Calculated properties

Formula  Space group  Theory  Resistivity–mean free path product along the worst axis [×10⁻¹⁶ Ω m²]
Ti2IrZn  P4/mmm  r²SCAN  12.8
Fe₄Hf₅Zn  #123  r²SCAN  52.0